Calculated properties

formula; space group; case; functional; ²⁷Al C_Q [MHz]; atomic spin population (Voronoi partitioning) [electrons]
wurtzite AlN; P63mc; Si on Al's site next to Ti on Al's site, charge 0, spin 1, about C1 symmetry, nucleus: Al with 4 N at 1.83 to 1.90 Å, 3.16 Å from the atom with the most spin; DD-PBE0 on HSE06 geometries; -4.21; 0.009